First-principles data

Neutral interstitial Al in BaZnAl3 (I4mm) (45-atom cell) was studied in r2SCAN+SOC, where its electronic density of states near the Fermi level (within about 0.4 eV) equals 0.296 states/eV per atom.

Ga on the Ti site in Ti3Se4 (P63/m) (5.56% Ga) was studied in PBEsol, where its electronic density of states near the Fermi level (within about 0.4 eV) equals 0.605 states/eV per atom.

LaAuAsH(11-20) (P3m1) (13.0 Å film) was studied in PBEsol+D3(BJ), where its IP equals 3.93 eV.

Ni5Cu(11-20) (P-6m2) (7.4 Å film) was studied in PBEsol, where its electronic density of states near the Fermi level (within about 0.2 eV) equals 1.529 states/eV per atom, its spin polarisation in the vicinity of the Fermi level equals -76.69 % and its largest local spin magnetic moment μ_spin equals 0.787 Bohr magnetons.

Ca on the Mg site in magnesium carbodiimide (R-3m) (1 in 16) was studied in MACE-MPA-0 (machine-learned potential), where its substitution energy E_sub equals -0.99 eV.

Pu4O4I3Cl (I4mm) was studied in HSE06, where its largest local spin magnetic moment μ_spin equals 4.335 Bohr magnetons.

TaCu(100) (P4/nmm) (11.1 Å film) was studied in PBEsol, where its electronic density of states near the Fermi level (within about 0.2 eV) equals 0.744 states/eV per atom.

Within r2SCAN, CuAlF6 (R-3) is found to have a magnetic moment of 0.25 Bohr magnetons per atom.